Calculated properties

1. clean HfN(100) surface, recoil ejection of Hf from the surface, Hf recoil perpendicular to and away from the surface, site 0.14 Å below the outermost atom, 5 Hf–N surface bonds, cell area 0.82 nm², 0 K: r2SCAN average Hf-N bond length to the surface before the kick 2.24 Å, q<sub>Bader</sub> of the kicked Hf (before the kick) 1.97 e, average QTAIM charge of the N atoms directly bonded to it before the impulse -1.92 e